Compound  Space group  System  Functional  Remark  Result
rhombohedral Mg2AsBr  R3m, rhombohedral  neutral As monovacancy (V_As), 28-atom cell, from the pure elements  LDA  doubtful: it includes the strain energy of another functional's geometry  formation enthalpy 2.09 eV
Ti$_6$SeS$_5$  P$\bar{6}$m2  neutral N$_\text{i}$ center, supercell of 36 atoms  PBEsol  -  largest displacement of a host atom 0.512 Å
(100)-oriented hafnium germanate surface  Cmmm  9.8 Å thick layer  optB86b-vdW  -  E$_{vac}$ − E$_{CBM}$ 7.33 eV
Pb$_6$S$_5$Se  C2/m  -  RPBE  doubtful  hole conductivity effective mass (directional harmonic mean) 0.119 mₑ
InTe  -  (110) film, about 11 Å thick, with Pb for the outermost In  PBEsol  -  D(E) averaged from about 0.2 eV below to about 0.2 eV above E$_F$ 0.372 states/eV per atom
luzonite-type In$_{0.25}$Ga$_{0.75}$P  -  -  PBE  -  mass density 4.189 g/cc; mean nearest-neighbour (NN) spacing 2.419 Å; a 5.620 Å; mean In–neighbor distance (4 nearest neighbors) 2.531 Å; mean Ga–neighbor distance (4 nearest neighbors) 2.403 Å
Zr$_3$CN$_2$  P$\bar{3}$m1  Sn$_\text{Zr}$ center (next to 3 C and 3 N), sublattice concentration 1/12  PBEsol  -  D(E) averaged from about 0.4 eV below to about 0.4 eV above E$_F$ 0.312 states/eV per atom
ReCoP  Pnma  (010) surface, 7.6 Å film  LDA  -  D(E) averaged from about 0.2 eV below to about 0.2 eV above E$_F$ 0.948 states/eV per atom